Simulation summary

Calculations on Fe6ZnGe in P4/mmm, no. 123 with HSE06 hybrid DFT (remark: doubtful: it relaxed to a cell whose proportions differ from the given one's by over 8%) yield a theoretical band gap of 0.00 eV.